Computed values

1. Zn on Si's site near the interface of amorphous SiO2 on amorphous InGaZnO4, 0.5 Å into the amorphous SiO2 from interface 2, at a site bonded to 4 O: HISS (remark: one site in one model; shallow levels aren't counted; includes a wider rearrangement of the stack) stable charge state at the VBM of amorphous InGaZnO4 0.00 e, defect charge state with the Fermi level at the conduction band edge of amorphous InGaZnO4 -2 e
2. nitrogen substituting for oxygen near the interface of amorphous Al2O3 on amorphous InGaZnO4, site in the amorphous InGaZnO4 film, 2.7 Å off interface 2, bonds to 1 gallium, 2 indium and 1 zinc: r2SCAN (remark: one site in one model; shallow levels aren't counted; the defect moves or rebonds away from this site; includes a wider rearrangement of the stack; a more oxidized form may be more stable) stable charge state at the VBM of amorphous InGaZnO4 5 e, defect charge state with the Fermi level at the conduction band edge of amorphous InGaZnO4 -1 e
3. indium substituting for hafnium near the interface of amorphous HfO2 on amorphous InGaZnO4, interface 1, depth 2.1 Å into a-HfO2, 7 oxygen neighbors: TASK (remark: one site in one model; shallow levels aren't counted) stable charge state at the VBM of amorphous InGaZnO4 1 e, defect charge state with the Fermi level at the conduction band edge of amorphous InGaZnO4 -1 e